BN in F-43m, interstitial H, charge -1; DFT (r2SCAN); q_Bader(B) for one atom 1.2 Å from the defect center 2.10 e; average net Bader charge of 3 boron atoms at a distance of 1.6 Å from the defect centre 2.19 e; average net Bader charge of 6 nitrogen atoms at a distance of 1.9 Å from the defect centre -2.21 e; average net Bader charge of 5 boron atoms at a distance of 3.0 Å from the defect centre 2.20 e; q_Bader(N) for one atom 3.2 Å from the defect center -2.15 e; average net Bader charge of 3 boron atoms at a distance of 3.9 Å from the defect centre 2.20 e
bare Al(111), B atom (bonded to 3 Cl, and to Al of the surface) of intact adsorbed BCl3, coverage 0.91 per nm²; r2SCAN on r2SCAN+rVV10 geometries; Bader atomic charge q(B) in the electronic ground state 0.86 e; final-state partial charge on B from Bader analysis, including the charge of the core hole -0.05 e; adsorbate Bader electron gain in the core-hole state (overstates charge transfer) 0.64
bare Si(100), with buckled dimers (p(2×2)), B atom (in BCl2; bonded to 2 Cl, and to Si of the surface) of reacted BCl3 (split into BCl2 (on Si) and Cl (on Si)), coverage 0.85 per nm²; r2SCAN on r2SCAN+rVV10 geometries (remark: other products may be lower; less sure, as electrons probably drifted into a level that the hole pulls down); final-state partial charge on B from Bader analysis, including the charge of the core hole -0.19 e; adsorbate Bader electron gain in the core-hole state (overstates charge transfer) 0.78
β-Si3N4 in P63/m, Ge at the Si position paired with B at the Si position (GeSi–BSi), charge -1, atom: B with 4 N at 1.58 to 1.64 Å, part of the defect; DFT (r2SCAN); ground-state q_Bader(B) 2.26 e